Computed values

crystal & symmetry & case & theory & remark & electron work function [eV] \\
\hline
monoclinic Rb2TcBr2I4 & #12 & (001) face, 6.3 Å thick film & r²SCAN & doubtful: a label or description may not fit the structure that was computed & 5.34 \\